Simulation summary

* Mo$_2$WSi$_6$(001) surface (space group C222), t$_{film}$ = 19.9 Å: DFT-PBE workfunction 4.19 eV
* gallium telluride (GaTe), isolated sheet, biaxially strained in-plane by +2.4%: DFT (LDA) calculated widest gap in the density of states around E$_F$ 1.025 eV, calculated highest occupied to lowest unoccupied eigenvalue gap 1.025 eV
* WGeSi(110) surface (space group I4mm), t$_{film}$ = 9.2 Å: PET-OMat-S (machine-learned potential) surface energy per unit area 1.72 J m-2
* MoSi2-type Au$_2$Al: DFT-r2SCAN D(E) averaged from about 0.2 eV below to about 0.2 eV above E$_F$ 0.220 states/eV per atom, average band velocity magnitude at E$_F$ 12.35 10⁵ m/s